Simulation summary

Crystal; Symmetry; System; Method; Remark; E_vac − EF [eV]
Mn2Ga2Sn; -; (0001)-oriented film, ~15 Å thick, indexed on the ordered crystal's axes, outermost Ga replaced by Pb; rev-vdW-DF2; -; 4.25
LiMoOsAl (110); No. 216; film thickness 8.5 Å; DFT-PBEsol; -; 4.09
Ni5SnAs2; -; (001)-oriented film, around 11 Å in thickness, indices relative to the ordered structure's axes; DFT-HSE06; -; 5.20
SrRhBi (100); No. 11; film thickness 10.9 Å; WC; -; 2.64
Ru2Rh2NiAl5; -; (110)-oriented film, ≈8 Å thick, Ru → Pt substitution at the outermost Ru sites; DFT-HSE06; -; 4.94
Hf2TiSe4Te2; -; neutral hafnium-site vacancy (VHf) (next to 3 Se and 3 Te) in a sheet, 27-site supercell; optB88-vdW; doubtful; 5.60
Sc5Sb4Se; Immm; (010) surface, 8.6 Å film; DFT (LDA); -; 4.18
Ag4Cu; -; (0001)-oriented film, ~11 Å thick ({111} of the parent cubic lattice); DFT-PBEsol; -; 4.68
Mg5Pt6Al (001); No. 71; film thickness 12.4 Å; DFT-PBEsol; -; 4.16
Y2PdGe (010); No. 38; film thickness 7.7 Å; TM; -; 3.41
AuBi2Sb (10-10); No. 166; film thickness 7.4 Å; DFT-HSE06; doubtful; 4.23
CoNi2Si6 (100); No. 12; film thickness 7.6 Å; r2SCAN+rVV10; -; 5.03
Pd5CuGa6 (010); No. 65; film thickness 19.5 Å; r2SCAN+D3(BJ); -; 4.74
Ca5Zn4Ge; -; (110)-oriented film, around 10 Å in thickness, indices relative to the ordered structure's axes; DFT-HSE06; -; 3.13
AgBrCl; Cm; sheet, 1 layer; mBEEF; doubtful; 6.65
YAu2In; -; (110)-oriented film, ≈7 Å thick, Au → Ag substitution at the outermost Au sites; HISS; doubtful; 3.95